Calculated properties

Task: estimate the GGA-PBEsol result for yavapaiite-type BaGeP2O8 (-3% strain along the [100] axis, no transverse cell relaxation).
Answer: conduction-band effective mass 0.62 m0

Task: estimate the GGA-PBE result for TiSi3O8 in C2/m (biaxial ε_∥ = +2.25%, (010) plane) (remark: doubtful).
Answer: conduction-band effective mass 2.26 m0

Task: estimate the GGA-PBE result for B2NP in P3m1.
Answer: conduction-band effective mass 0.42 m0

Task: estimate the DFT-LDA result for CaZnBr4 in P2/m.
Answer: conduction-band effective mass 0.37 m0

Q: What does LAK give for Li8PbO6 in R-3?
A: The conduction-band effective mass is 0.75 m0.

Q: What does GGA-PBEsol give for In3AlN4 in Pm?
A: The conduction-band effective mass is 0.07 m0.

Q: What does GLLB-SC give for Pb4SSe2Te in Pm?
A: The conduction-band effective mass is 0.56 m0.

Task: estimate the r2SCAN+rVV10 result for InB5N3P3 in Amm2.
Answer: conduction-band effective mass 0.17 m0

Task: estimate the rVV10 result for Mo4SSe7 in Pm (+2.4% strain along the [100] axis, no transverse cell relaxation) (remark: doubtful).
Answer: conduction-band effective mass 0.60 m0

Task: estimate the GLLB-SC result for Tl3Cl2Br in P-6m2.
Answer: conduction-band effective mass 0.35 m0

Task: estimate the GGA-PBEsol result for SnSi2GeO8 in P2.
Answer: conduction-band effective mass 0.29 m0

Task: estimate the rSCAN result for La2ScAlO6 in P4/mmm.
Answer: conduction-band effective mass 0.58 m0

Q: What does SCAN give for Se3Cl2 in P21/c (under uniaxial strain of +2.4% in the [100] direction)?
A: The conduction-band effective mass is 1.00 m0.

Q: What does GGA-PBEsol give for HgHF in F-43m?
A: The conduction-band effective mass is 0.23 m0.

Task: estimate the GGA-PBEsol result for GaBiAl2O6 in Pm.
Answer: conduction-band effective mass 3.22 m0

Task: estimate the PW91 result for SnSi4C5 in R3m.
Answer: conduction-band effective mass 0.39 m0

Q: What does GGA-PBE give for Al3As2Sb in P3m1?
A: The conduction-band effective mass is 0.09 m0.

Task: estimate the DFT-LDA result for SnMoO5 in P21/m (biaxial ε_∥ = -0.8%, (001) plane) (remark: doubtful: the k-points may have missed a band edge, or a crossing of bands).
Answer: conduction-band effective mass 2.62 m0

Q: What does GGA-PBE give for LuGaAl2O6 in R3 (biaxial ε_∥ = -1.2%, (10-10) plane)?
A: The conduction-band effective mass is 0.36 m0.

Q: What does PBEsol+D3(BJ) give for AlBN2 in P3m1 (under uniaxial strain of -2% in the [11-20] direction)?
A: The conduction-band effective mass is 0.49 m0.

Q: What does PBE+D3(BJ) give for B3PAsSb in Cm?
A: The conduction-band effective mass is 0.29 m0.

Q: What does r2SCAN meta-GGA give for Ag3VO4 in C2/c?
A: The conduction-band effective mass is 1.47 m0.

Task: estimate the DFT-LDA result for LiAgH2O2 in Pma2 (external pressure of 6 GPa).
Answer: conduction-band effective mass 0.61 m0

Task: estimate the rev-vdW-DF2 result for InS in C2/m (biaxial ε_∥ = -0.5%, (001) plane).
Answer: conduction-band effective mass 0.28 m0
When unstrained InS (orthorhombic, Pnnm) is measured, the electron mass is 0.4 m_e.

Q: What does WC give for Na3ScF6 in Fm-3m (on the lattice of Na3AlF6) (remark: doubtful: a control may not isolate what it is meant to, or may not be quite as described)?
A: The conduction-band effective mass is 0.58 m0.

Q: What does GGA-PBE give for Zr3Ge3N8 in R3?
A: The conduction-band effective mass is 0.35 m0.

Task: estimate the RPBE result for InGa4AlP6 in R3.
Answer: conduction-band effective mass 0.17 m0

Q: What does GGA-PBE give for Ti3VO8 in Cm (remark: doubtful)?
A: The conduction-band effective mass is 5.06 m0.

Task: estimate the r2SCAN+rVV10 result for CdZnSe2 in P-4m2 (ε_biax = +3% in the (001) plane, all other strains zero).
Answer: conduction-band effective mass 0.10 m0

Task: estimate the r2SCAN meta-GGA result for Zr2TiGeO8 in Cm (external pressure of 15 GPa) (remark: doubtful).
Answer: conduction-band effective mass 3.05 m0

Task: estimate the GGA-PBE result for YNbO4 in P-4m2 (remark: doubtful).
Answer: conduction-band effective mass 0.64 m0

Q: What does PBEsol+U give for LiCrO2 in C2/m?
A: The conduction-band effective mass is 1.76 m0.